DFT results

C2 Co4 Cu1 Fe1 Sc2 [I4/mmm] | HSE06 (remark: doubtful: the cells may be in different spin or electronic states, so their differences needn't come from the stated change) | heat of formation 0.15 eV per atom
Cd1 Pd2 V1 [Cmmm] | HSE06 | average volume per atom 15.3 Å3/atom
C2 Nb1 Ti1 [R3m] | MS2 | electronic DOS in a window of about ±0.2 eV centered on the Fermi energy 0.477 states/eV per atom | average Fermi velocity 3.224 10⁵ m/s
Al1 Ru1 Zr1 [P-62m] | PET-OMat-S (machine-learned potential) | heat of formation -0.62 eV per atom